[r2SCAN+rVV10] amorphous SiO2 with 4.1 OH per nm², reaction [C5H13O2Si]* + Mo(PhEt)2 → [C5H13O2Si]Mo(PhEt)* + PhEt (Mo(PhEt)2 = bis(ethylbenzene)molybdenum) at a full inhibitor layer of trimethoxy(propyl)silane (bound by Si(nPr)(OMe)3 + H* → SiC5H13O2* + CH4O; 2.8 per nm²), 1.45 nm² cell (remark: not checked against measurements; from a constrained structure, not a true saddle; one patch of a glass that a learned potential made; the slab has a lower form): transition-state energy referenced to the reactants at infinite separation = 2.16 eV, activation barrier from the adsorbed state = 2.88 eV
[r2SCAN-D4//ωB97X-D3(BJ)] gas-phase dissociative electron attachment e⁻ + SiMe2(NEt2) → SiMe2⁻ + NEt2 (remark: not checked against measurements): thermochemical threshold Eth(0 K) = 2.27 eV
[r2SCAN-D4/SMD//B3LYP-D4] aqueous Si–O hydrolysis (cluster: SiF3-OSi(OH)2F, model for: SiO2, reagent: H2O, assisting species: H3PO4), associative attack at 1 molar etchant, with 3 more water molecules included explicitly (remark: this method missed its lab check; no saddle was found, so a constrained structure stands in for it): Gibbs free energy of the first transition state (Si-O bond formation) relative to the separated reactants at 25 °C = 27.7 kJ/mol
[r2SCAN-D4//ωB97X-D3(BJ)] gas-phase dissociation AlMe2(CH2Ph) → AlMe2 + CH2Ph (remark: not checked against measurements): 0 K bond dissociation energy = 2.76 eV
[rev-vdW-DF2] H/RuAl(100) adlayer system with atomic H on the Al termination, surface cell area 1.07 nm² (remark: not checked against measurements): E_f per adsorbate at 0.9 nm⁻² (average, referenced to H2(g)) = -0.19 eV, E_f per adsorbate at 13.0 nm⁻² (average, referenced to H2(g)) = -0.22 eV, E_f per adsorbate at 16.7 nm⁻² (average, referenced to H2(g)) = -0.22 eV, E_f per adsorbate at 20.5 nm⁻² (average, referenced to H2(g)) = -0.22 eV, E_f per adsorbate at 22.3 nm⁻² (average, referenced to H2(g)) = -0.21 eV, E_f per adsorbate at 23.3 nm⁻² (average, referenced to H2(g)) = -0.19 eV
[a collision-limit estimate on r2SCAN-D4//PBE0-D3(BJ)] gas-phase reaction Zn(Me-amd)2 → Zn(Me-amd) + Me-amd, Me-amd: N,N'-dimethylacetamidinato (remark: not checked against measurements): log10 of the upper limit to the high-pressure-limit rate constant (s⁻¹) at 200 °C = -17.2, log10 of the upper limit to the high-pressure-limit rate constant (s⁻¹) at 300 °C = -10.6, log10 of the upper limit to the high-pressure-limit rate constant (s⁻¹) at 400 °C = -6.0
[RPBE//rev-vdW-DF2] iridium (211) surface with adsorbed HCOO, surface cell area 1.09 nm²: Ē_f per adsorbate (θ = 0.9 nm⁻², zero of energy: H2O(g), CH4(g), H2(g)) = 1.18 eV, Ē_f per adsorbate (θ = 2.7 nm⁻², zero of energy: H2O(g), CH4(g), H2(g)) = 1.20 eV, Ē_f per adsorbate (θ = 3.7 nm⁻², zero of energy: H2O(g), CH4(g), H2(g)) = 1.46 eV, Ē_f per adsorbate (θ = 4.6 nm⁻², zero of energy: H2O(g), CH4(g), H2(g)) = 1.61 eV, Ē_f per adsorbate (θ = 5.5 nm⁻², zero of energy: H2O(g), CH4(g), H2(g)) = 1.71 eV, Ē_f per adsorbate (θ = 7.3 nm⁻², zero of energy: H2O(g), CH4(g), H2(g)) = 2.23 eV
[harmonic transition-state theory on r2SCAN+rVV10//rev-vdW-DF2] CH2NH2 dissociation into CH2 and NH2 on the Al-terminated (110) surface of γ-TiAl (remark: the same calculation in rev-vdW-DF2 missed its lab check on barriers; the slab's lower magnetic state isn't used): log10 of the rate constant of the forward reaction in s⁻¹ at 200 °C = 5.6, log10 of the rate constant of the forward reaction in s⁻¹ at 300 °C = 7.0, log10 of the rate constant of the forward reaction in s⁻¹ at 400 °C = 7.9, log10 kb (s⁻¹ per site, unit coverages) at 300 °C = -4.9
[DFT (r2SCAN)] amorphous In-Ga-Zn oxide (In:Ga:Zn = 1:1:2), O atom (bonded to 1 In, 1 Ga and 2 Zn at 1.81 to 2.16 Å), defect-free, quenched sample 3 (remark: such values missed their lab check; a learned potential made the glass): NQCC C_Q for ¹⁷O = -1.63 MHz, quadrupole asymmetry parameter η = 0.32
[PBE0-D3(BJ)//ωB97X-D3(BJ)] gas-phase silylation Ti(N(CH3)2)3Cp + SiH4 → Ti(N(CH3)2)2(SiH3)Cp + HN(CH3)2 (remark: not checked against measurements): enthalpic barrier at 298 K from infinitely separated reactants along the singlet reaction path = 105.5 kJ/mol
[r2SCAN+rVV10] isolated Sb atom on defective free-standing ML 1T-TiS2 (one V_S, upper S sublayer) (remark: not checked against measurements): out-of-plane diffusion barrier across the sheet from the top side, from the landing site = 3.09 eV, permeation barrier through the sheet from the lower side, relative to the adsorption site where the atom lands = 2.31 eV
[r2SCAN+rVV10] hexagonal wurtzite ZnO(0001) slab between the Nb-terminated (111) surfaces of two NbN electrodes shorted together, single-domain film of 8 cation layers, rocksalt NbN strained to the film lattice (remark: this method missed its lab check; an interface reacted; carriers spilled into the film in r2SCAN+rVV10, so barriers and fields reflect a pinned band edge, not the interface; includes any change in the interface's bonding): change in electron Schottky barrier height on polarization reversal (P away from minus toward the electrode) = -1.00 eV, n-type SBH difference between polarization states (away from minus toward the electrode, scaled to large film thickness) = -0.95 eV, effective screening length of the metal–ferroelectric interface = -0.049 angstrom
[RPBE] AlN [P63mc], ordered alloy with Sc on 1 of 8 Al sites, wurtzite structure, neutral Al7ScN8 cell of symmetry P3m1, in tension along [0001], other stresses relaxed (remark: not checked against measurements; earlier instabilities weren't tested): ideal tensile strength (first maximum of the true stress) = 30.2 GPa, ε_eng at peak tensile stress = 14.3 %, change in ideal tensile strength relative to the pure host = -15.1 %
[HISS] O at an interstitial site in amorphous In-Ga-Zn oxide (In:Ga:Zn = 3:1:2 at. ratio), at a site where it rests at charge 0 as a peroxide ion, with O bonded to Ga at 1.95 Å, Zn at 2.38 Å, and O bonded to Zn at 1.98 Å, In at 2.40 Å, In at 2.50 Å, Fermi level at the conduction band minimum, against ½O2 (remark: a learned potential made the glass; not checked against measurements, and a related check on crystals missed; a single hole may be bound too weakly; one site in one model; includes a lasting rearrangement of the glass): charged-state formation energy (q = -1) = -0.26 eV
[scalar-relativistic CCSD(T)] isolated neutral N–S atom pair, lowest-energy electronic solution found, vs. two non-interacting atoms (remark: not checked against measurements): interatomic potential energy U(r) at r = 0.35 Å = 786.9 eV, interatomic potential energy U(r) at r = 0.4 Å = 558.7 eV, interatomic potential energy U(r) at r = 0.45 Å = 409.4 eV, interatomic potential energy U(r) at r = 0.5 Å = 309.0 eV, interatomic potential energy U(r) at r = 0.6 Å = 189.7 eV, interatomic potential energy U(r) at r = 0.7 Å = 118.5 eV
[r2SCAN+rVV10] pristine Ru(0001), reaction Ru(tmm)(CO)3 → C7H5O3Ru* + H* (by C-H scission; Ru(tmm)(CO)3 = tricarbonyl(trimethylenemethane)ruthenium) at a full inhibitor layer of butanal (bound by butanal → C4H7O* + ½ H2; 3.8 per nm²), less one molecule per cell,, 1.57 nm² supercell (remark: not checked against measurements; the inhibitors move aside, over an unknown barrier): energy change of reaction from isolated reactants to adsorbed products = -1.01 eV